ωB97M-V//r2SCAN+rVV10 predicts that NiCp2 adsorbed on Si(100)-(2×1), with one H on each dimer atom (associative (non-dissociative) adsorption at 0.85 nm⁻²) (remark: not checked against measurements; at best metastable, as a reacted form is lower in r2SCAN+rVV10) has an adsorption energy (negative if bound) of -0.60 eV.